trigonal Cd7ZnS6Se2 (P3m1) was studied in Stillinger-Weber (force field), where its polycrystalline shear modulus in the Voigt-Reuss-Hill approximation equals 39.28 GPa, its Young's modulus (Voigt–Reuss–Hill average) equals 97.27 GPa, its C11 equals 116.8 GPa, its C12 equals 36.52 GPa, its C13 equals 32.34 GPa and its C33 equals 121.2 GPa.
Within r2SCAN, orthorhombic TiFe5B2 (Immm) (remark: doubtful) is found to have an E_form of -0.21 eV per atom.
Within PBEsol, TiNiCo2 (P4/mmm) (at 7.5 GPa) is found to have an orbital moment m_orb of the most strongly magnetic element of 0.042 μB.
Within MACE-MPA-0 (machine-learned potential), BaTi2AlO6 (Cm) is found to have an E_form of -2.94 eV per atom.
Within PBEsol+DMFT, monoclinic RuAg2CuO4 (P2/m) (on the lattice of FeAg2CuO4) is found to have a largest screened d-shell local moment in the paramagnetic phase of 1.474 μB and a max. d-shell μ_inst of 1.936 μB.
rhombohedral CsCrTe2 (R3m) (-1% biaxial strain in the (0001) plane) was studied in PBEsol, where its net spin moment equals 0.75 μB per atom.
Within PET-OMat-S (machine-learned potential), tetragonal RuCuAl2 (P4/mmm) is found to have a polycrystalline shear modulus in the Voigt-Reuss-Hill approximation of 86.49 GPa, a Young's modulus (Voigt–Reuss–Hill average) of 218.5 GPa, a C11 of 244.8 GPa, a C12 of 115.1 GPa, a C13 of 103.6 GPa and a C33 of 250.3 GPa.
Within EAM (force field), tetragonal Fe4Pd3 (I4/mmm) (remark: without LO-TO splitting) is found to have an ω_max(Γ) of 271 cm-1.
Within PET-OMat-S (machine-learned potential), monoclinic NiAg2Sn4 (C2/m) is found to have a lowest optical phonon frequency at Γ (imaginary shown as negative) of 46.66 cm-1.
Within HSE06+D3, monoclinic C4O2Se4 (P21/c) (+0.75% biaxial strain in the (010) plane) is found to have an effective mass of electrons of 2.34 m₀.
monoclinic ScInAl2N4 (C2/m) was studied in PBEsol, where its effective mass of electrons equals 0.57 m₀.
rhombohedral CdSc2S4 (R-3m) was studied in PET-MAD-S 1.6+D3(BJ) (machine-learned potential), where its polycrystalline shear modulus in the Voigt-Reuss-Hill approximation equals 25.22 GPa, its Young's modulus (Voigt–Reuss–Hill average) equals 64.49 GPa, its C11 equals 123.5 GPa, its C12 equals 33.65 GPa, its C13 equals 21.14 GPa and its C33 equals 63.78 GPa.
monoclinic C5FeO5 (C2/c) (-2.4% biaxial strain in the (100) plane) was studied in HSE06+D3 (remark: doubtful), where its harmonic average of the effective mass of holes over crystal directions equals 6.259 m₀.
cubic platinum pernitride (Pa-3) (+0.8% biaxial strain in the (001) plane) was studied in r2SCAN, where its effective mass of electrons equals 0.53 m₀.
monoclinic C2H8MgN2O4Te2 (P21/c) (at 8 GPa) was studied in rVV10, where its effective mass of electrons equals 1.77 m₀.
cubic BeHg3S4 (P-43m) (at 1 GPa) was studied in HSE06, where its calculated Eg equals 1.41 eV.